{"formula": "BiSbS3", "sg": "C2/m", "case": "2D form, 1-layer-thick film", "xc": "HSE06+D3", "theoretical min. direct gap [eV]": 2.086}
{"formula": "InPt2Y", "sg": "P21/m", "xc": "PET-MAD-S 1.6 (machine-learned potential)", "atomic volume [A^3/atom]": 20.2}
{"formula": "ordered W0.5Mo1.5N", "sg": "P-4m2", "case": "neutral Mo-on-W antisite, supercell size: 24 atoms, reference: pure elements", "xc": "MACE-MPA-0 (machine-learned potential)", "defect formation enthalpy ΔH_f [eV]": -0.29}
{"formula": "Zn5NbHf4", "sg": "P4/mmm", "case": "(101) face, film thickness 9.8 Å", "xc": "r2SCAN", "mean NN distance [Å]": 2.781, "extent of the slab's atomic coordinates along the surface normal [Å]": 9.480, "min. internuclear distance [Å]": 2.729}
{"formula": "RhIr9Fe2", "sg": "P4/mmm", "case": "neutral Rh monovacancy, supercell size: 48 atoms, reference: pure elements", "xc": "PBEsol", "remark": "doubtful: the cell isn't fully relaxed", "defect formation enthalpy ΔH_f [eV]": 1.51}
{"formula": "orthorhombic perovskite CuSeO3", "xc": "mTASK", "theoretical largest spacing between adjacent energy levels near the Fermi level [eV]": 3.111, "theoretical ε(lowest unoccupied) − ε(highest occupied) [eV]": 1.382, "observed": "CuSeO3 (phase not stated): band gap = 3.9 eV"}
{"formula": "Ni12Pt2Ge7", "sg": "P-6", "case": "Ga-for-Ge substitution (site 1 of 3), substituted fraction x = 1/14", "xc": "PET-OMAD-S (machine-learned potential)", "substitution energy E_sub [eV]": 0.15}
{"formula": "BiMoF6", "sg": "R-3", "case": "(10-10) face, film thickness 4.9 Å", "xc": "HSE06", "largest local magnetic moment (spin contribution) [Bohr magnetons]": 1.970}
{"formula": "Co7B3", "sg": "P63mc", "case": "Fe substituting for Co (site 1 of 3), 1 in 28", "xc": "PET-OMat-S (machine-learned potential)", "substitution energy E_sub [eV]": -0.07}
{"formula": "Zn2OSe", "sg": "I-42d", "case": "S-for-Se substitution, substituted fraction x = 1/8", "xc": "HSE06", "theoretical largest spacing between adjacent energy levels near the Fermi level [eV]": 1.919, "theoretical ε(lowest unoccupied) − ε(highest occupied) [eV]": 1.919}
{"formula": "W3NbSe5Te3", "sg": "Cm", "case": "neutral Se monovacancy (site 1 of 5), supercell size: 24 atoms, reference: pure elements", "xc": "HSE06", "remark": "doubtful: it includes the strain energy of another functional's geometry", "defect formation enthalpy ΔH_f [eV]": 3.36}
{"formula": "Bi2LaLi2Na", "sg": "C2/m", "case": "K-for-Na substitution, substituted fraction x = 1/4", "xc": "EV93", "theoretical largest spacing between adjacent energy levels near the Fermi level [eV]": 0.350, "theoretical ε(lowest unoccupied) − ε(highest occupied) [eV]": 0.350}
{"formula": "ZrSc5N6", "sg": "C2/m", "case": "(010) face, film thickness 9.5 Å", "xc": "PBEsol", "D(E) averaged from about 0.2 eV below to about 0.2 eV above E_F [states/eV per atom]": 0.196}
{"formula": "ScAgSnS3", "sg": "Cmcm", "case": "(010) surface, 20.5 Å film", "xc": "r2SCAN", "E_vac − E_CBM [eV]": 4.21}
{"formula": "Fe2Te", "sg": "P-3m1", "case": "Ru-for-Fe substitution (10-fold site), substituted fraction x = 1/16", "xc": "PBEsol+DMFT", "largest screened d-shell local moment in the paramagnetic phase [Bohr magnetons]": 2.252, "instantaneous d-shell moment (maximum over sites) [Bohr magnetons]": 2.570}
{"formula": "Co6LiGe6", "sg": "P-31m", "xc": "HSE03", "D(E) averaged from about 0.4 eV below to about 0.4 eV above E_F [states/eV per atom]": 0.286}